Q: What does DFT (PBE) give for Pd3PbO4 (space group Pm-3n, No. 223)?
A: The V/N is 13.1 Å^3/atom.

Task: estimate the HSE06 hybrid DFT result for AuLaAs2 (space group Fmm2, No. 42).
Answer: calculated VBM–CBM gap 0.00 eV

Q: What does HSE06 hybrid DFT give for CdNa2SiS4 (space group Pmn2_1, No. 31)?
A: The calculated VBM–CBM gap is 3.21 eV.

Q: What does r2SCAN meta-GGA give for Pt6NiHo2 (space group R-3m, No. 166)?
A: The relative mass taken up as O2 in the first step is 0.5 %.

Q: What does r2SCAN meta-GGA give for In2PtCa (space group Cmcm, No. 63)?
A: The magnetic moment is 0.00 μ_B/atom.

Q: What does HSE06 hybrid DFT give for Th2BiO2 (space group I4/mmm, No. 139)?
A: The V/N is 20.9 Å^3/atom.

Q: What does HSE06 hybrid DFT give for HfTl2F6 (space group P-3m1, No. 164)?
A: The calculated Eg (direct) is 6.25 eV.

Q: What does r2SCAN meta-GGA give for Al7Pt4Y3 (space group Immm, No. 71)?
A: The V/N is 18.4 Å^3/atom.

Q: What does DFT (PBE) give for NiTi2As2 (space group P6_3/mmc, No. 194)?
A: The magnetic moment is 0.00 μ_B/atom.

Q: What does HSE06+D3 give for YOI (space group R-3m, No. 166)?
A: The calculated VBM–CBM gap is 3.09 eV.

Task: estimate the PBEsol+DMFT at 600 K, paramagnetic result for Mn2NiCaO5 (space group Pbcm, No. 57) (double counting: following, kelvin: 600).
Answer: calculated energy gap of the paramagnetic state from dynamical mean-field theory 2.0 eV, largest long-lived local moment along one axis in paramagnetic DMFT 3.9 μB and largest DMFT instantaneous local moment m_inst along the spin quantisation axis 3.98 μB

Task: estimate the r²SCANh result for BeClF (space group P4_1, No. 76).
Answer: calculated VBM–CBM gap 7.71 eV

Q: What does r2SCAN meta-GGA give for V2H (space group P-3m1, No. 164)?
A: The magnetic moment is 0.00 μ_B/atom.

Task: estimate the r²SCAN+U result for VTaO5 (space group Pnma, No. 62).
Answer: magnetic moment 0.00 μ_B/atom

Q: What does r²SCAN+rVV10 give for KF2 (space group R-3m)?
A: The V/N is 15.7 Å^3/atom.

Q: What does a fit to the RPA's screening (on r²SCAN's bands) give for ZnAl2SnN4 (space group I-4)?
A: The screening parameter is 1.39 Å⁻¹.